Simulation summary

At the r2SCAN level, NbMnGa (I4mm) (remark: doubtful: it relaxed to a cell whose proportions differ from the given one's by over 8%) shows a polycrystalline P-wave velocity of 4.917 km s⁻¹, a transverse wave speed c$_T$ in a polycrystalline solid of 2.595 km s⁻¹ and an elastic-constant Debye temperature T$_D$ of 347.4 K.
At the PET-OMAD-S (machine-learned potential) level, Sc$_3$ZnS (Pm$\bar{3}$m) shows a polycrystalline P-wave velocity of 5.997 km s⁻¹, a transverse wave speed c$_T$ in a polycrystalline solid of 3.364 km s⁻¹ and an elastic-constant Debye temperature T$_D$ of 402.4 K.
According to MACE-MPA-0 (machine-learned potential), Ba$_2$ZrTiS$_6$ (Fm$\bar{3}$m) has a polycrystalline P-wave velocity of 5.068 km s⁻¹, a transverse wave speed c$_T$ in a polycrystalline solid of 2.821 km s⁻¹ and an elastic-constant Debye temperature T$_D$ of 324.2 K.
At the MEAM (force field) level, MnNi$_7$ (Fm$\bar{3}$m) shows a polycrystalline P-wave velocity of 5.776 km s⁻¹, a transverse wave speed c$_T$ in a polycrystalline solid of 3.056 km s⁻¹ and an elastic-constant Debye temperature T$_D$ of 455.9 K.
According to PBEsol, MgLu$_3$O (Pm$\bar{3}$m) has a polycrystalline P-wave velocity of 4.110 km s⁻¹, a transverse wave speed c$_T$ in a polycrystalline solid of 2.464 km s⁻¹ and an elastic-constant Debye temperature T$_D$ of 298.2 K.
According to PBEsol, ordered W$_{0.5}$Mo$_{1.5}$Ta (Cmm2) has a polycrystalline P-wave velocity of 5.274 km s⁻¹, a transverse wave speed c$_T$ in a polycrystalline solid of 2.688 km s⁻¹ and an elastic-constant Debye temperature T$_D$ of 355.1 K.
According to PBEsol, SrMgIn$_2$ (Fm$\bar{3}$m) has a polycrystalline P-wave velocity of 3.209 km s⁻¹, a transverse wave speed c$_T$ in a polycrystalline solid of 1.596 km s⁻¹ and an elastic-constant Debye temperature T$_D$ of 178.4 K.
At the PBEsol level, TaMo$_4$W (Amm2) shows a polycrystalline P-wave velocity of 5.816 km s⁻¹, a transverse wave speed c$_T$ in a polycrystalline solid of 3.106 km s⁻¹ and an elastic-constant Debye temperature T$_D$ of 412.4 K.
According to PBEsol, Sc$_3$RuLiAg (I4/mmm) has a polycrystalline P-wave velocity of 4.936 km s⁻¹, a transverse wave speed c$_T$ in a polycrystalline solid of 2.661 km s⁻¹ and an elastic-constant Debye temperature T$_D$ of 336.0 K.
At the PBEsol level, ZrV$_2$C$_2$ (Immm) shows a polycrystalline P-wave velocity of 8.153 km s⁻¹, a transverse wave speed c$_T$ in a polycrystalline solid of 4.912 km s⁻¹ and an elastic-constant Debye temperature T$_D$ of 705.4 K.
According to PBEsol, ZnCd$_4$S$_3$Te$_2$ (P1) has a polycrystalline P-wave velocity of 3.815 km s⁻¹, a transverse wave speed c$_T$ in a polycrystalline solid of 1.833 km s⁻¹ and an elastic-constant Debye temperature T$_D$ of 205.1 K.
According to PET-MAD-S 1.6 (machine-learned potential), Sn3Si3Ge2 (Cm) has a polycrystalline P-wave velocity of 4.745 km s⁻¹, a transverse wave speed c$_T$ in a polycrystalline solid of 2.671 km s⁻¹ and an elastic-constant Debye temperature T$_D$ of 297.9 K.
At the PET-OMat-S (machine-learned potential) level, AlAsO$_4$ (F$\bar{4}$3m) shows a polycrystalline P-wave velocity of 8.106 km s⁻¹, a transverse wave speed c$_T$ in a polycrystalline solid of 3.748 km s⁻¹ and an elastic-constant Debye temperature T$_D$ of 458.8 K.
At the PET-OMat-S (machine-learned potential) level, AlGa$_3$Sb$_3$P (R3m) shows a polycrystalline P-wave velocity of 4.390 km s⁻¹, a transverse wave speed c$_T$ in a polycrystalline solid of 2.545 km s⁻¹ and an elastic-constant Debye temperature T$_D$ of 278.2 K.
According to PET-MAD-S 1.6 (machine-learned potential), Cs2MgGeCl6 (Fm-3m) has a polycrystalline P-wave velocity of 4.079 km s⁻¹, a transverse wave speed c$_T$ in a polycrystalline solid of 2.365 km s⁻¹ and an elastic-constant Debye temperature T$_D$ of 257.5 K.
At the PBEsol level, LiCaZrAu (F$\bar{4}$3m) shows a polycrystalline P-wave velocity of 4.059 km s⁻¹, a transverse wave speed c$_T$ in a polycrystalline solid of 2.160 km s⁻¹ and an elastic-constant Debye temperature T$_D$ of 261.6 K.